First-principles data

r2SCAN meta-GGA run on orthorhombic Rb₂Zn₂ThSeS₄ (Cmc2₁, orthorhombic) finished: mass per unit volume = 4.43 g/cc, decomposition energy ΔE_d (compound minus competing phases) = 35 meV per atom, cohesive energy E_c = 3.98 eV atom⁻¹
r2SCAN meta-GGA run on Pb3Bi24ThTe12Se12S4 (Cm) finished: mass per unit volume = 7.61 g/cc, decomposition energy ΔE_d (compound minus competing phases) = 49 meV per atom, cohesive energy E_c = 2.87 eV atom⁻¹, N(E_F) = 0.19 per eV per atom
r2SCAN+rVV10 run on orthorhombic Na₂TaNbO₄ (Pmma, orthorhombic) finished: mass per unit volume = 7.40 g/cc, decomposition energy ΔE_d (compound minus competing phases) = -4 meV per atom, cohesive energy E_c = 6.10 eV atom⁻¹
r2SCAN+rVV10 run on trigonal Sb₂Te₃ (P3̄c1, trigonal) finished: mass per unit volume = 6.08 g/cc, decomposition energy ΔE_d (compound minus competing phases) = 9 meV per atom, cohesive energy E_c = 2.74 eV atom⁻¹ [experimental value: Sb2Te3 (R-3m): density = 6.52 g/cm³, cohesive energy = 2.53 eV per atom (heats of formation)]
r2SCAN meta-GGA run on hexagonal Co₃PtN (P6₃/mmc, hexagonal) finished: mass per unit volume = 11.64 g/cc, decomposition energy ΔE_d (compound minus competing phases) = 162 meV per atom, cohesive energy E_c = 4.86 eV atom⁻¹, N(E_F) = 0.72 per eV per atom
r2SCAN meta-GGA run on orthorhombic Ta₁₅C₁₃ (Immm, orthorhombic) finished: mass per unit volume = 14.52 g/cc, decomposition energy ΔE_d (compound minus competing phases) = 40 meV per atom, cohesive energy E_c = 8.47 eV atom⁻¹, N(E_F) = 0.28 per eV per atom
r2SCAN+rVV10 run on orthorhombic SrAg₂GeS₄ (I222, orthorhombic) finished: mass per unit volume = 4.73 g/cc, decomposition energy ΔE_d (compound minus competing phases) = -23 meV per atom, cohesive energy E_c = 3.97 eV atom⁻¹ [experimental value: SrAg2GeS4 (tetragonal, I-42m): density = 4.688 g/cm³ (calculated from X-ray cell)]
r2SCAN+rVV10 run on triclinic K₄FeSb₃S₈ (P1̄, triclinic) finished: mass per unit volume = 3.04 g/cc, decomposition energy ΔE_d (compound minus competing phases) = 41 meV per atom, cohesive energy E_c = 3.47 eV atom⁻¹